PBE0 predicts that orthorhombic Ti2N2O [Cmc21, #36] has a calculated energy band gap of 3.94 eV.